{"formula": "Ir 4-atom cluster on α-cristobalite SiO2(101) with 4.9 Cl per square nanometre", "case": "lowest-lying isomer found, unreacted with the support", "xc": "r2SCAN+rVV10", "remark": "this method missed its lab check; includes a change of depth between the clusters; a much lower form may have been missed; rests on an intact structure that is metastable against reacting with the surface; the flat form may be barely stable, or a saddle; the heaped form may be barely stable, or a saddle", "fragmentation energy into adsorbed clusters of 2 and 2 atoms [eV]": 4.00}